Computed values

Crystal  Symmetry  Theory  Remark  Formation enthalpy [eV atom⁻¹]
niobium monophosphide  No. 109  AM05  -  -1.11
ordered InTe$_{0.5}$S$_{0.5}$  No. 40  PET-OMat-S (machine-learned potential)  -  -0.36
TiNbB$_{2}$  No. 123  DFT (PBE)  -  -0.50
Nb$_{2}$AlN$_{3}$  No. 187  SevenNet-l3i5 (machine-learned potential)  -  -1.00
LuTaO4  I-4m2  r2SCAN+rVV10  doubtful: it includes the strain energy of another functional's geometry  -3.59
CaZrO$_{2}$Se  No. 123  DFT (PBEsol)  -  -2.54
TaSiC$_{2}$  No. 156  DFT (LDA)  doubtful: it includes the strain energy of another functional's geometry  0.00
ScB5As6  Amm2  PET-MAD-S 1.6 (machine-learned potential)  doubtful: it includes the strain energy of another functional's geometry  0.42
ordered Sn$_{0.3125}$Si$_{0.6875}$  No. 6  DFT (PBE)  -  0.17
FeCo$_{2}$Pd  No. 99  DFT (PBEsol)  doubtful: it includes the strain energy of another functional's geometry  0.04
Pb$_{2}$HgH$_{6}$  No. 139  rev-vdW-DF2  -  0.51
CuWS4  P-1  DFT (PBE)  -  -0.26